Simulation summary

[GGA-PBEsol] orthorhombic Cd1 O8 Sn1 Zn5 (No. 71) (remark: doubtful): harmonic mean of the directional hole effective masses = 0.735 m_e